According to r2SCAN ΔSCF on r2SCAN+rVV10 geometries, an N atom (bonded to 2 C and Si) of intact adsorbed SiH(NMe2)3 on OH-terminated m-ZrO2(-111) (4.5 bridging OH nm⁻²) (adsorbate coverage of 0.75 per nm²) (remark: not checked against measurements; a bond of the surface opens) has a N 1s BE shift relative to N coordinated to 2 C and one Si in tris(dimethylamino)silane (TDMAS) vapor of 0.07 eV, an initial-state N 1s binding-energy shift vs. N bound to 2 C and Si in gas-phase tris(dimethylamino)silane (TDMAS) of 0.94 eV and a relaxation contribution to the N 1s BE shift relative to N bonded to 2 C and Si in the free SiH(NMe2)3 molecule of -0.87 eV.

According to rev-vdW-DF2, Cp adsorbed on Ni-terminated δ-Ni2Si(100) (axes b < a < c) precovered with 15.3 Si per nm² (periodic surface cell of 1.05 square nanometres) has a nearest-neighbour C_ads–Si_surf distance of 1.94 angstrom and a longest C–C bond in the adsorbed species of 1.58 angstrom.

According to DFT-r2SCAN, a Ge dangling bond back-bonded to three Ge atoms near the HfO2/Ge(001) interface (0.6 Å into the Ge from interface 1, the upper (001) face of Ge against HfO2, total charge 0, reaction: Ge-H → bare Ge + H in a nearby bond) (remark: one path at one site in one model; a route with other bond changes is lower; only H's modes are counted; not checked against measurements) has a ΔZPE of the forward barrier for H of -0.077 eV, a zero-point energy contribution to the forward reaction barrier for deuterium of -0.054 eV, a change in reverse barrier height due to zero-point energy, H case of -0.055 eV, a zero-point vibrational energy correction to the reverse activation barrier, deuterium isotope of -0.039 eV, a zero-point energy correction to the reaction energy, with hydrogen of -0.022 eV and a zero-point energy correction to the reaction energy, with deuterium of -0.016 eV.

According to DFT-HSE06, P on Si's site next to Y on Hf's site in HfSiO4 in I41/amd (charge +1, spin 1/2, about Cs symmetry, nucleus: O with 1 Si at 1.60 Å and 2 Hf at 2.13 to 2.29 Å, 2.67 Å from the atom with the most spin, mean of 2 alike) has a smallest-magnitude principal value of the ¹⁷O hyperfine tensor of 6.71 MHz, an intermediate-magnitude principal value of the ¹⁷O hyperfine tensor of 6.96 MHz, an oxygen-17 hyperfine interaction tensor eigenvalue farthest from zero of -22.9 MHz and a core-polarization contribution to the ¹⁷O isotropic hyperfine coupling constant of 8.14 MHz.